DFT results

* monoclinic SrAuO<sub>2</sub> in C2/m: r2SCAN's harmonic phonons ΔE<sub>g</sub>(300 K) at fixed lattice parameters with r2SCAN phonons -391 meV, zero-point correction to E<sub>g</sub> from r2SCAN phonons, excluding lattice expansion -275 meV